Computed values

r2SCAN+rVV10 run on bare Si(100), with buckled dimers (p(2×2)), reaction SiCl4 → SiCl3* + Cl* (dissociative adsorption), 1.18 nm² cell finished: length of the new Si-Si bond in the product = 2.32 Å, length of the new chlorine–silicon bond in the reaction product = 2.08 Å
a collision-limit estimate on r2SCAN-D4//PBE0-D3(BJ) with Lindemann falloff run on the gas-phase reaction MoOF3 → MoF3 + O (remark: not checked against measurements) finished: log10(k_max / s⁻¹) at 300 °C in 100 Pa N2, with k_max an upper bound on the rate constant = -38.9